DFT results

O incorporated interstitially just under the mixed Si–Ti termination of TiSi(210), axes b < c < a, 1.0 O atoms/nm², most stable site 2.15 to 4.3 Å deep by RPBE on rescaled rev-vdW-DF2 geometries (remark: the same calculation in rev-vdW-DF2 missed its lab check on pure metals) → absorption energy (O referenced to gas-phase H$_2$O − H$_2$, negative = exothermic) 1.18 eV, energy difference ΔE with respect to O at the surface adsorption site 2.39 eV